Relaxed structures from a DFT study of these cases:
- MoO2Cl2 adsorbed on a full inhibitor layer of aniline (bound by aniline + OH* → C6H6N* + H2O; 3.6 per nm²) on wurtzite CoO(0001) with 5.7 bridging OH per nm² (a model of cobalt's native oxide)
- the reaction MoO2Cl2 → MoO2Cl* + Cl* at a full inhibitor layer of aniline (bound by aniline + OH* → C6H6N* + H2O; 3.6 per nm²) on wurtzite CoO(0001) with 5.7 bridging OH per nm² (a model of cobalt's native oxide)
- the reaction O-H* + MoO2Cl2 → O-MoO2Cl* + HCl at a full inhibitor layer of aniline (bound by aniline + OH* → C6H6N* + H2O; 3.6 per nm²) on wurtzite CoO(0001) with 5.7 bridging OH per nm² (a model of cobalt's native oxide)
- the reaction [C6H5N]H* + MoO2Cl2 → [C6H5N]MoOCl2(OH)* at a full inhibitor layer of aniline (bound by aniline + OH* → C6H6N* + H2O; 3.6 per nm²) on wurtzite CoO(0001) with 5.7 bridging OH per nm² (a model of cobalt's native oxide)
- MoO2Cl2 adsorbed on a full inhibitor layer of aniline (bound by aniline + OH* → C6H6N* + H2O; 3.6 per nm²), less one molecule per cell, on wurtzite CoO(0001) with 5.7 bridging OH per nm² (a model of cobalt's native oxide)
- the reaction MoO2Cl2 → MoO2Cl* + Cl* at a full inhibitor layer of aniline (bound by aniline + OH* → C6H6N* + H2O; 3.6 per nm²), less one molecule per cell, on wurtzite CoO(0001) with 5.7 bridging OH per nm² (a model of cobalt's native oxide)
- the reaction [C6H6N]* + MoO2Cl2 → Cl* + [C6H6N]MoO2Cl at a full inhibitor layer of aniline (bound by aniline + OH* → C6H6N* + H2O; 3.6 per nm²), less one molecule per cell, on wurtzite CoO(0001) with 5.7 bridging OH per nm² (a model of cobalt's native oxide)
- the reaction O-H* + MoO2Cl2 → O-MoO2Cl* + HCl at a full inhibitor layer of aniline (bound by aniline + OH* → C6H6N* + H2O; 3.6 per nm²), less one molecule per cell, on wurtzite CoO(0001) with 5.7 bridging OH per nm² (a model of cobalt's native oxide)

They can include metastable forms and reference structures, such as a clean host or a free molecule. Learned potentials proposed many of the starting structures, and made any amorphous part.

A slab (C30ClCo48H40MoN5O53), relaxed in r2SCAN+rVV10 with the first 40 atoms held:
178
Lattice="12.7368 0 0 -6.3684 11.0304 0 0 0 27.5" pbc="T T F"
H 1.754 0.906 6
H 8.122 0.905 6.001
H 0.161 3.662 6
H 6.529 3.664 6.001
H -1.429 6.42 6.001
H 4.937 6.42 6
H -3.023 9.176 6.001
H 3.343 9.177 6.001
O 1.616 0.841 6.953
O 7.983 0.842 6.953
O 4.662 0.851 7.036
O 11.029 0.853 7.035
O 0.023 3.599 6.952
O 3.07 3.609 7.035
O 6.391 3.6 6.953
O 9.437 3.61 7.036
O -1.568 6.356 6.953
O 1.477 6.366 7.035
O 4.799 6.357 6.953
O 7.845 6.368 7.035
O -3.161 9.113 6.953
O -0.115 9.124 7.035
O 3.206 9.114 6.953
O 6.253 9.125 7.036
Co -0.131 1.685 7.573
Co 6.237 1.686 7.574
Co -1.722 4.443 7.574
Co 4.645 4.444 7.574
Co -3.314 7.199 7.574
Co 3.053 7.201 7.574
Co -4.906 9.958 7.574
Co 1.461 9.959 7.574
Co 3.227 1.888 7.74
Co 9.595 1.89 7.74
Co 1.635 4.645 7.739
Co 8.002 4.647 7.74
Co 0.044 7.403 7.741
Co 6.411 7.405 7.739
Co -1.549 10.16 7.74
Co 4.818 10.162 7.739
O -0.137 1.847 9.537
O 6.341 1.859 9.517
O -3.121 7.432 9.48
O 3.254 7.379 9.499
O 1.558 10.022 9.532
O -4.853 10.144 9.523
O -1.671 4.557 9.551
O 4.675 4.59 9.558
O 3.175 1.822 9.703
O 9.491 1.846 9.689
O 1.523 4.523 9.686
O 7.946 4.62 9.678
O 0.001 7.337 9.666
O 6.372 7.381 9.696
O 4.809 10.132 9.713
O -1.541 10.15 9.679
Co 7.888 0.848 10.139
Co 1.657 6.43 10.13
Co -3.212 9.274 10.119
Co 1.468 0.958 10.158
Co 6.304 3.693 10.158
Co -1.623 6.405 10.189
Co 8.044 6.508 10.196
Co 3.181 9.187 10.23
Co -0.113 3.638 10.299
Co 4.769 6.423 10.253
Co 4.8 0.946 10.374
Co 11.068 0.941 10.409
Co 3.125 3.66 10.376
Co 9.505 3.676 10.393
Co -0.013 9.168 10.386
Co 6.385 9.216 10.418
O 1.821 6.486 12.033
O -3.271 9.338 12.02
O 7.889 0.598 12.057
O 1.418 1.085 12.087
O 6.359 3.718 12.102
O -1.548 6.338 12.116
O 8.258 6.605 12.113
O 4.907 6.401 12.218
O 3.277 9.138 12.169
O 4.894 0.976 12.322
O -0.077 3.643 12.269
O -0.185 9.031 12.335
O 10.912 0.956 12.368
O 3.04 3.662 12.408
O 9.361 3.654 12.368
O 6.424 9.158 12.424
Co 6.569 1.864 12.737
Co 4.73 4.562 12.723
Co -2.932 7.601 12.741
Co 1.544 9.827 12.728
Co 3.129 1.749 12.786
Co -1.7 4.529 12.812
Co 7.849 4.823 12.819
Co 0.119 7.136 12.813
Co -4.775 10.297 12.783
Co 1.449 4.752 12.859
Co 6.566 7.233 12.875
Co 3.333 7.34 12.904
Co 9.23 1.719 12.968
Co 4.789 10.14 12.967
Co -0.107 1.852 13.054
Co -1.758 10.096 13.143
O 3.016 0.14 14.005
H 5.574 3.652 14.213
N 0.623 5.935 14.349
N 7.818 2.214 14.355
H -2.071 5.909 14.376
N 7.101 5.863 14.393
N -2.086 8.394 14.41
H 6.304 0.022 14.584
H 8.078 3.179 14.56
H -1.152 8.038 14.619
O 1.641 9.281 14.589
N -0.493 1.293 14.814
H 1.477 6.276 14.809
O 3.217 7.172 14.832
H -4.674 9.051 14.774
O 4.531 9.585 14.816
H 11.284 0.982 14.94
H 7.797 6.426 14.887
H 2.841 0.189 14.956
C 5.274 4.36 14.995
C -1.596 5.166 15.022
H 1.963 2.1 15.276
C -0.207 5.284 15.258
C 6.164 5.404 15.321
H 3.874 6.628 15.281
C 6.405 0.582 15.512
C 7.225 1.713 15.538
H 3.68 3.084 15.626
C -2.795 8.391 15.621
H 9.253 4.467 15.738
C -4.143 8.775 15.684
Mo 3.022 9.266 15.706
C 4.307 3.923 15.902
C -2.415 4.469 15.918
C 0.169 1.201 16.01
C 1.503 1.625 16.14
C 0.305 4.707 16.429
H 1.365 4.804 16.637
C 6.061 5.957 16.605
H -1.242 10.285 16.599
O 2.824 10.713 16.577
C 5.755 0.135 16.651
C 7.359 2.388 16.757
H 7.968 3.282 16.807
H -1.138 7.68 16.8
C -2.175 8.005 16.822
H 6.749 6.741 16.896
C -4.817 8.847 16.895
H 6.892 9.191 16.903
C -1.884 3.86 17.036
H 11.232 0.408 17.111
C 4.195 4.508 17.148
C 12.275 0.701 17.169
C 2.193 1.5 17.338
C -0.518 4.011 17.295
H 3.233 1.802 17.398
C 5.102 5.509 17.498
Cl 2.946 7.964 17.646
H 10.227 3.293 17.714
C 5.903 0.811 17.856
C 6.71 1.943 17.897
H 3.449 4.169 17.855
C -2.86 8.052 18.027
C -4.18 8.49 18.078
H -0.088 3.553 18.178
C 0.222 0.608 18.369
C 1.561 0.986 18.466
H 5.053 5.957 18.483
H 5.393 0.46 18.744
H 6.832 2.492 18.824
H -2.35 7.752 18.935
H -4.707 8.554 19.022
H 12.44 0.222 19.24
H 2.1 0.883 19.399

A slab (C30Co48H41N5O51), relaxed in r2SCAN+rVV10 with the first 40 atoms held:
175
Lattice="12.7368 0 0 -6.3684 11.0304 0 0 0 27.5" pbc="T T F"
H 1.754 0.906 6
H 8.122 0.905 6.001
H 0.161 3.662 6
H 6.529 3.664 6.001
H -1.429 6.42 6.001
H 4.937 6.42 6
H -3.023 9.176 6.001
H 3.343 9.177 6.001
O 1.616 0.841 6.953
O 7.983 0.842 6.953
O 4.662 0.851 7.036
O 11.029 0.853 7.035
O 0.023 3.599 6.952
O 3.07 3.609 7.035
O 6.391 3.6 6.953
O 9.437 3.61 7.036
O -1.568 6.356 6.953
O 1.477 6.366 7.035
O 4.799 6.357 6.953
O 7.845 6.368 7.035
O -3.161 9.113 6.953
O -0.115 9.124 7.035
O 3.206 9.114 6.953
O 6.253 9.125 7.036
Co -0.131 1.685 7.573
Co 6.237 1.686 7.574
Co -1.722 4.443 7.574
Co 4.645 4.444 7.574
Co -3.314 7.199 7.574
Co 3.053 7.201 7.574
Co -4.906 9.958 7.574
Co 1.461 9.959 7.574
Co 3.227 1.888 7.74
Co 9.595 1.89 7.74
Co 1.635 4.645 7.739
Co 8.002 4.647 7.74
Co 0.044 7.403 7.741
Co 6.411 7.405 7.739
Co -1.549 10.16 7.74
Co 4.818 10.162 7.739
O -0.063 1.833 9.545
O 6.377 1.89 9.498
O 4.693 4.518 9.54
O -3.184 7.374 9.529
O 3.217 7.353 9.481
O 1.503 10.048 9.523
O -4.78 10.138 9.517
O -1.674 4.581 9.557
O 3.174 1.828 9.694
O 9.556 1.851 9.687
O 1.562 4.554 9.69
O 7.947 4.613 9.698
O -0.027 7.342 9.701
O 6.357 7.41 9.682
O -1.566 10.09 9.699
O 4.792 10.18 9.677
Co 7.93 0.886 10.1
Co 4.766 6.375 10.116
Co 3.169 9.208 10.082
Co 1.521 0.922 10.232
Co 4.824 0.94 10.245
Co -0.088 3.653 10.228
Co 6.317 3.69 10.241
Co 1.63 6.441 10.194
Co -3.23 9.207 10.234
Co -1.654 6.409 10.259
Co 7.973 6.484 10.277
Co 6.39 9.284 10.343
Co 11.126 0.965 10.449
Co 3.139 3.651 10.403
Co 9.51 3.667 10.412
Co -0.012 9.166 10.434
O 7.918 0.682 11.997
O 4.861 6.217 12.044
O 3.237 9.084 11.977
O 1.799 6.471 12.118
O 1.556 0.947 12.165
O 4.95 0.987 12.185
O -0.087 3.657 12.188
O 6.354 3.669 12.187
O -1.597 6.375 12.225
O 7.93 6.567 12.235
O -3.211 9.205 12.161
O 6.419 9.379 12.285
O 11.048 0.954 12.398
O 3.022 3.62 12.421
O 9.38 3.591 12.384
O -0.061 9.073 12.47
Co 3.402 7.333 12.687
Co 6.258 7.452 12.671
Co 1.674 9.933 12.714
Co 3.217 1.719 12.783
Co 6.582 1.825 12.792
Co -1.717 4.527 12.762
Co 4.732 4.492 12.839
Co 1.434 4.696 12.911
Co 7.857 4.738 12.92
Co 0.097 7.149 12.864
Co -3.161 7.409 12.905
Co -1.67 10.17 12.879
Co -0.036 1.84 12.959
Co 4.694 10.074 13.018
Co 9.268 1.622 13.128
Co -4.701 10.232 13.079
O 4.76 8.1 13.969
O 3.374 0.15 14.073
O 3.012 10.66 14.059
H 7.442 8.297 14.31
H -1.052 3.841 14.415
N 0.687 5.878 14.403
N 7.714 2.111 14.464
H 5.494 3.302 14.636
H 7.801 3.104 14.696
H 0.489 10.598 14.717
N 0.575 1.828 14.784
N 7.402 5.191 14.789
H 1.47 6.362 14.842
N -2.785 7.757 14.755
H 1.564 2.035 14.902
H 4.824 7.815 14.889
H 3.308 0.073 15.032
C 5.159 4.276 14.997
H 2.848 10.619 15.006
C -1.284 4.653 15.124
C -4.866 8.897 15.112
H 10.901 0.93 15.245
H 8.016 5.897 15.191
H -1.959 7.425 15.24
H 3.151 3.586 15.323
C 6.173 5.238 15.34
C -0.282 5.608 15.369
C -3.555 8.549 15.539
C 7.338 1.458 15.645
C 3.87 4.365 15.558
H 6.009 9.87 15.571
C 6.922 0.117 15.655
H 9.686 3.678 15.827
C 7.021 9.671 15.908
C -0.067 1.883 15.993
C -2.321 4.451 16.029
C 11.374 1.352 16.128
C 5.802 6.228 16.295
C 3.521 5.391 16.415
C -0.329 6.303 16.588
H 6.556 6.938 16.621
H 2.525 5.444 16.838
C 4.521 6.299 16.802
H 0.449 7.028 16.808
C -3.14 9.073 16.786
H -0.083 9.465 16.797
C 0.214 10.507 16.837
C 7.334 2.141 16.874
H 7.62 3.188 16.892
C 0.527 2.431 17.149
H 1.523 2.86 17.077
H -2.148 8.833 17.148
C -5.285 10.165 17.127
C -2.383 5.183 17.205
H 9.738 0.885 17.426
C 10.729 1.321 17.354
C -1.359 6.083 17.491
H 4.289 7.074 17.526
C -3.988 9.853 17.551
H -5.937 10.775 17.736
H 9.552 5.018 17.913
C 6.607 0.158 18.048
C 6.969 1.502 18.049
C -0.133 2.419 18.366
H -1.368 6.627 18.429
C 11.336 1.853 18.49
H -3.636 10.23 18.506
H 6.975 2.06 18.979
H -0.034 10.688 18.97
H 0.352 2.851 19.235
H 10.83 1.832 19.447

A slab (C30Co48H41N5O51), relaxed in r2SCAN+rVV10 with the first 40 atoms held:
175
Lattice="12.7368 0 0 -6.3684 11.0304 0 0 0 27.5" pbc="T T F"
H 1.754 0.906 6
H 8.122 0.905 6.001
H 0.161 3.662 6
H 6.529 3.664 6.001
H -1.429 6.42 6.001
H 4.937 6.42 6
H -3.023 9.176 6.001
H 3.343 9.177 6.001
O 1.616 0.841 6.953
O 7.983 0.842 6.953
O 4.662 0.851 7.036
O 11.029 0.853 7.035
O 0.023 3.599 6.952
O 3.07 3.609 7.035
O 6.391 3.6 6.953
O 9.437 3.61 7.036
O -1.568 6.356 6.953
O 1.477 6.366 7.035
O 4.799 6.357 6.953
O 7.845 6.368 7.035
O -3.161 9.113 6.953
O -0.115 9.124 7.035
O 3.206 9.114 6.953
O 6.253 9.125 7.036
Co -0.131 1.685 7.573
Co 6.237 1.686 7.574
Co -1.722 4.443 7.574
Co 4.645 4.444 7.574
Co -3.314 7.199 7.574
Co 3.053 7.201 7.574
Co -4.906 9.958 7.574
Co 1.461 9.959 7.574
Co 3.227 1.888 7.74
Co 9.595 1.89 7.74
Co 1.635 4.645 7.739
Co 8.002 4.647 7.74
Co 0.044 7.403 7.741
Co 6.411 7.405 7.739
Co -1.549 10.16 7.74
Co 4.818 10.162 7.739
O -0.087 1.844 9.536
O 6.359 1.877 9.506
O 4.712 4.533 9.538
O 3.236 7.349 9.482
O -3.183 7.383 9.53
O 1.506 10.04 9.524
O -4.802 10.158 9.506
O -1.684 4.576 9.557
O 3.212 1.826 9.691
O 9.533 1.857 9.685
O 1.557 4.549 9.686
O 7.937 4.63 9.707
O -0.015 7.333 9.701
O 6.39 7.421 9.693
O -1.556 10.077 9.694
O 4.793 10.174 9.681
Co 7.916 0.877 10.101
Co 4.796 6.388 10.12
Co 3.17 9.202 10.092
Co 1.522 0.953 10.172
Co -0.096 3.657 10.233
Co 6.321 3.675 10.249
Co -1.653 6.408 10.242
Co 1.646 6.436 10.188
Co -3.238 9.232 10.205
Co 4.832 0.906 10.298
Co 7.994 6.493 10.326
Co 11.105 0.965 10.432
Co 3.152 3.657 10.372
Co 9.497 3.672 10.415
Co -0.01 9.158 10.445
Co 6.393 9.291 10.364
O 7.906 0.663 11.999
O 4.94 6.232 12.048
O 3.237 9.072 11.989
O 1.554 1.054 12.089
O 1.854 6.453 12.113
O -3.326 9.287 12.114
O 4.947 0.866 12.237
O 6.358 3.616 12.199
O -0.088 3.664 12.193
O -1.583 6.361 12.209
O 8.007 6.582 12.301
O 6.41 9.399 12.316
O 11.008 0.955 12.377
O 3.046 3.639 12.385
O 9.363 3.589 12.39
O -0.062 9.032 12.468
Co 3.247 1.742 12.725
Co 3.456 7.322 12.681
Co 6.32 7.47 12.723
Co 1.652 9.911 12.709
Co 6.551 1.754 12.827
Co -1.727 4.518 12.769
Co 4.751 4.497 12.809
Co 0.134 7.112 12.816
Co -3.074 7.513 12.836
Co -0.076 1.832 12.918
Co 1.455 4.684 12.893
Co 7.84 4.729 12.926
Co 4.68 10.078 13.029
Co -4.754 10.363 13.035
Co 9.24 1.618 13.121
Co -1.737 10.051 13.073
O 4.799 8.089 13.996
O 2.991 10.652 14.05
O 3.258 0.249 14.079
H 7.743 8.274 14.342
H -0.973 3.739 14.445
N 0.687 5.845 14.384
N 7.683 2.093 14.487
N -2.349 8.335 14.488
H 5.449 3.26 14.598
N 0.553 1.51 14.708
H 7.741 3.099 14.664
H 1.548 1.709 14.785
N 7.322 5.184 14.784
H 1.445 6.354 14.838
H 4.811 7.766 14.906
H -1.506 7.994 14.945
H 3.17 0.203 15.038
C 5.099 4.221 14.98
H 0.651 10.544 14.985
H 2.83 10.613 14.998
C -1.272 4.584 15.083
H 7.915 5.892 15.211
C -4.616 8.835 15.196
H 10.872 0.736 15.298
H 3.098 3.499 15.271
C 6.092 5.195 15.337
C -0.326 5.604 15.308
C -3.229 8.817 15.448
C 3.805 4.281 15.532
C 7.418 1.503 15.728
H 9.7 3.585 15.765
H 6.165 9.442 15.831
C 7.12 0.137 15.871
C -0.041 1.644 15.943
C -2.36 4.413 15.938
C 11.388 1.175 16.146
C 7.221 9.425 16.081
C 5.702 6.161 16.308
C 3.434 5.286 16.404
C -0.486 6.396 16.456
H 6.445 6.875 16.651
H 0.252 7.167 16.666
C -2.8 9.385 16.661
H 7.615 3.349 16.812
H 2.434 5.319 16.819
C 4.418 6.202 16.813
C 7.433 2.283 16.9
H 1.632 2.59 16.925
H -1.74 9.405 16.883
C 0.619 2.216 17.048
C -2.537 5.249 17.029
C 0.584 10.602 17.128
H 0.404 9.535 17.206
C -1.573 6.219 17.298
C -5.069 9.994 17.264
C 10.781 1.239 17.39
H 9.775 0.854 17.515
C -3.704 9.954 17.548
H 4.17 6.959 17.55
H 9.357 5.112 17.695
H -5.765 10.474 17.939
C 7.221 1.717 18.147
H -1.676 6.852 18.172
C 7.005 0.349 18.279
C 0 2.299 18.285
C 11.448 1.804 18.474
H -3.332 10.396 18.466
H 7.243 2.351 19.026
H 0.533 2.751 19.114
H 0.503 10.931 19.256
H 10.97 1.863 19.444

A slab (C30Cl2Co48H41MoN5O53), relaxed in r2SCAN+rVV10 with the first 40 atoms held:
180
Lattice="12.7368 0 0 -6.3684 11.0304 0 0 0 27.5" pbc="T T F"
H 1.754 0.906 6
H 8.122 0.905 6.001
H 0.161 3.662 6
H 6.529 3.664 6.001
H -1.429 6.42 6.001
H 4.937 6.42 6
H -3.023 9.176 6.001
H 3.343 9.177 6.001
O 1.616 0.841 6.953
O 7.983 0.842 6.953
O 4.662 0.851 7.036
O 11.029 0.853 7.035
O 0.023 3.599 6.952
O 3.07 3.609 7.035
O 6.391 3.6 6.953
O 9.437 3.61 7.036
O -1.568 6.356 6.953
O 1.477 6.366 7.035
O 4.799 6.357 6.953
O 7.845 6.368 7.035
O -3.161 9.113 6.953
O -0.115 9.124 7.035
O 3.206 9.114 6.953
O 6.253 9.125 7.036
Co -0.131 1.685 7.573
Co 6.237 1.686 7.574
Co -1.722 4.443 7.574
Co 4.645 4.444 7.574
Co -3.314 7.199 7.574
Co 3.053 7.201 7.574
Co -4.906 9.958 7.574
Co 1.461 9.959 7.574
Co 3.227 1.888 7.74
Co 9.595 1.89 7.74
Co 1.635 4.645 7.739
Co 8.002 4.647 7.74
Co 0.044 7.403 7.741
Co 6.411 7.405 7.739
Co -1.549 10.16 7.74
Co 4.818 10.162 7.739
O 6.29 1.85 9.534
O -0.138 1.871 9.525
O 4.695 4.535 9.542
O -3.176 7.358 9.527
O 3.256 7.361 9.482
O 1.568 10.086 9.517
O -4.787 10.17 9.496
O -1.685 4.558 9.573
O 3.21 1.819 9.7
O 9.472 1.89 9.669
O 1.52 4.525 9.696
O 7.92 4.623 9.715
O 0.01 7.324 9.69
O 6.417 7.398 9.69
O -1.525 10.107 9.699
O 4.81 10.163 9.664
Co 1.487 0.986 10.096
Co 4.808 6.389 10.129
Co -3.209 9.22 10.114
Co 3.197 9.205 10.132
Co 7.883 0.913 10.161
Co -1.629 6.393 10.218
Co 1.674 6.417 10.162
Co -0.121 3.646 10.317
Co 6.302 3.663 10.254
Co 6.399 9.271 10.329
Co 4.789 0.909 10.404
Co 11.033 0.963 10.37
Co 3.132 3.653 10.379
Co 8.004 6.475 10.362
Co 0.054 9.171 10.368
Co 9.478 3.675 10.457
O 1.386 1.089 12.01
O 3.306 9.119 12.031
O -3.258 9.266 12.034
O 7.867 0.769 12.061
O 4.996 6.253 12.053
O 1.951 6.443 12.076
O 6.328 3.6 12.208
O -1.514 6.388 12.184
O 10.859 0.935 12.267
O -0.108 3.643 12.32
O 8.082 6.575 12.345
O 6.444 9.331 12.266
O 4.768 0.848 12.405
O 3.024 3.615 12.387
O 9.367 3.635 12.424
O 0.072 9.052 12.361
Co 0.233 7.139 12.74
Co 3.526 7.362 12.687
Co 1.73 10.008 12.701
Co -4.718 10.313 12.745
Co -0.241 1.748 12.804
Co 4.729 4.514 12.781
Co -1.741 4.572 12.821
Co -2.989 7.498 12.831
Co 6.39 7.451 12.792
Co 3.042 1.725 12.863
Co 6.436 1.74 12.903
Co 1.466 4.706 12.891
Co 7.816 4.71 12.944
Co -1.626 9.961 12.901
Co 4.743 10.1 13.171
Co 9.227 1.656 13.353
O 4.871 8.118 14.02
O 2.991 10.726 14.107
O 2.402 0.449 14.23
N 0.786 5.984 14.347
N -2.1 8.546 14.355
O 12.373 0.413 14.467
N 7.461 2.08 14.579
H 5.291 3.347 14.592
H -1.141 4.141 14.593
H 8.016 8.064 14.571
H 0.578 0.259 14.699
H 7.514 3.088 14.74
H 1.613 6.449 14.723
O 10.518 2.316 14.828
N 7.271 5.18 14.788
H -1.226 8.216 14.762
H 2.954 0.076 14.93
C 4.994 4.335 14.951
H 4.823 7.907 14.96
H 2.866 10.539 15.046
H 2.933 3.77 15.184
C -1.271 5.038 15.213
H 7.896 5.839 15.246
H 0.801 10.485 15.187
C 6.042 5.233 15.347
C -0.195 5.93 15.331
C -4.309 8.654 15.39
C -2.94 8.93 15.417
C 3.692 4.498 15.458
C 7.242 1.51 15.838
C 7.154 0.124 16.043
Mo 11.411 1.401 16.029
H 9.611 4.333 16.013
C -2.332 5.064 16.114
C 3.377 5.52 16.332
H 6.527 8.909 16.326
C 5.716 6.169 16.363
C -0.186 6.802 16.432
C -5.149 9.095 16.402
N 0.085 2.29 16.504
C -2.444 9.636 16.524
H 0.657 7.477 16.557
H -1.391 9.876 16.56
H 2.577 1.452 16.732
H 2.375 5.616 16.729
H 7.161 3.411 16.841
C 4.424 6.314 16.824
H 6.513 6.781 16.769
Cl 4.494 10.226 16.798
C 7.107 2.335 16.971
C -2.335 5.97 17.166
C -1.24 6.815 17.334
C 0.68 10.63 17.327
C 2.316 2.247 17.416
C 1.03 2.801 17.354
H 0.672 9.554 17.46
C -4.646 9.784 17.497
H 4.22 7.057 17.59
C -3.278 10.034 17.558
Cl 10.275 2.075 17.949
H -3.157 5.989 17.872
C 6.948 1.805 18.238
C 0.673 3.852 18.213
H -0.325 4.266 18.152
H -1.212 7.5 18.174
C 3.228 2.73 18.339
H -5.313 10.126 18.28
C 6.942 0.428 18.436
H 4.227 2.309 18.366
H -2.856 10.573 18.399
H 6.867 2.476 19.086
C 1.595 4.306 19.144
C 2.869 3.75 19.215
H 6.866 0.01 19.432
H 1.313 5.106 19.818
H 3.584 4.12 19.939

A slab (C24Cl2Co48H36MoN4O54), relaxed in r2SCAN+rVV10 with the first 40 atoms held:
169
Lattice="12.7368 0 0 -6.3684 11.0304 0 0 0 27.5" pbc="T T F"
H 1.754 0.906 6
H 8.122 0.905 6.001
H 0.161 3.662 6
H 6.529 3.664 6.001
H -1.429 6.42 6.001
H 4.937 6.42 6
H -3.023 9.176 6.001
H 3.343 9.177 6.001
O 1.616 0.841 6.953
O 7.983 0.842 6.953
O 4.662 0.851 7.036
O 11.029 0.853 7.035
O 0.023 3.599 6.952
O 3.07 3.609 7.035
O 6.391 3.6 6.953
O 9.437 3.61 7.036
O -1.568 6.356 6.953
O 1.477 6.366 7.035
O 4.799 6.357 6.953
O 7.845 6.368 7.035
O -3.161 9.113 6.953
O -0.115 9.124 7.035
O 3.206 9.114 6.953
O 6.253 9.125 7.036
Co -0.131 1.685 7.573
Co 6.237 1.686 7.574
Co -1.722 4.443 7.574
Co 4.645 4.444 7.574
Co -3.314 7.199 7.574
Co 3.053 7.201 7.574
Co -4.906 9.958 7.574
Co 1.461 9.959 7.574
Co 3.227 1.888 7.74
Co 9.595 1.89 7.74
Co 1.635 4.645 7.739
Co 8.002 4.647 7.74
Co 0.044 7.403 7.741
Co 6.411 7.405 7.739
Co -1.549 10.16 7.74
Co 4.818 10.162 7.739
O -0.081 1.84 9.538
O 6.331 1.871 9.517
O 4.721 4.544 9.53
O -3.188 7.326 9.523
O 3.216 7.357 9.484
O 1.501 10.044 9.526
O -4.782 10.152 9.513
O -1.665 4.572 9.566
O 9.495 1.839 9.677
O 3.187 1.859 9.687
O 1.566 4.566 9.688
O 7.954 4.61 9.7
O -0.044 7.346 9.706
O 6.389 7.408 9.685
O -1.546 10.134 9.706
O 4.786 10.147 9.676
Co 7.88 0.87 10.139
Co 4.78 6.395 10.115
Co -3.201 9.183 10.119
Co 3.149 9.201 10.116
Co 1.539 0.959 10.173
Co -0.071 3.661 10.233
Co 6.324 3.681 10.237
Co 1.623 6.453 10.196
Co -1.653 6.398 10.291
Co 7.977 6.466 10.335
Co 6.391 9.268 10.335
Co 4.787 0.966 10.355
Co 11.083 0.952 10.373
Co 3.164 3.682 10.403
Co 9.51 3.656 10.403
Co -0.011 9.17 10.45
O 7.816 0.659 12.038
O 4.88 6.273 12.036
O -3.172 9.083 12.034
O 3.185 9.101 12.015
O 1.561 0.995 12.109
O 1.785 6.498 12.121
O -0.014 3.635 12.207
O 6.393 3.67 12.183
O 10.974 0.927 12.314
O 4.792 1.04 12.306
O -1.612 6.344 12.262
O 7.926 6.514 12.295
O 6.422 9.354 12.292
O 9.421 3.542 12.378
O 3.11 3.692 12.376
O -0.077 9.063 12.482
Co -0.081 1.771 12.746
Co -1.682 4.485 12.735
Co 3.395 7.346 12.703
Co -4.633 10.204 12.736
Co 6.487 1.837 12.838
Co 4.811 4.551 12.844
Co 6.289 7.432 12.765
Co 1.639 9.949 12.84
Co -1.713 10.127 12.823
Co 1.516 4.711 12.921
Co 0.082 7.138 12.887
Co 7.907 4.68 12.971
Co -3.182 7.391 12.983
Co 4.682 10.058 13.001
Co 9.214 1.614 13.104
Co 3.101 1.831 13.088
O 4.767 8.091 13.992
O -3.181 10.915 13.997
O 3.084 10.688 14.101
H -0.839 3.688 14.298
N 0.711 5.855 14.423
H 7.447 8.586 14.409
H 5.799 0.071 14.532
N 7.632 1.975 14.496
H 5.355 3.439 14.648
O -0.085 1.15 14.664
O 2.004 2.479 14.66
N -2.857 7.652 14.847
H 7.763 2.909 14.897
N 7.605 4.931 14.891
H 1.443 6.397 14.881
H 4.778 7.856 14.928
H -3.284 10.773 14.948
C 5.214 4.461 15.019
H 11.819 0.858 15.064
C -1.115 4.403 15.083
H 2.941 10.689 15.054
H 3.089 4.236 15.237
H 8.319 5.5 15.343
H -2.043 7.231 15.281
C 6.496 0.005 15.366
C 6.395 5.164 15.447
C -0.227 5.458 15.369
C -4.964 8.681 15.443
C 7.445 1.025 15.514
C 3.952 4.822 15.528
H 9.945 3.233 15.701
C -3.68 8.213 15.789
C -2.132 4.051 15.967
Mo 1.202 1.808 16.098
H -0.766 9.249 16.125
H 5.91 9.523 16.066
C -0.005 10.007 16.288
C 3.808 5.865 16.424
C 6.891 9.185 16.384
C 6.221 6.103 16.493
O 2.228 0.577 16.568
C -0.353 6.083 16.619
C 8.227 1.001 16.682
H 8.969 1.774 16.847
H 2.832 6.131 16.809
C 4.968 6.458 16.945
H 7.101 6.571 16.918
H 0.339 6.879 16.881
C -2.266 4.704 17.179
C -3.323 8.338 17.151
Cl 11.956 1.299 17.37
C 0.807 9.977 17.415
C -1.338 5.689 17.512
H -2.332 8.034 17.46
Cl 1.641 3.484 17.579
C 1.725 11.007 17.611
H 4.889 7.207 17.725
C 7.243 9.241 17.726
H 9.69 4.424 17.875
C -4.216 8.823 18.092
H 0.709 9.185 18.148
H -1.394 6.167 18.483
H 6.558 9.644 18.46
H 2.355 11.014 18.493
H -3.904 8.891 19.128
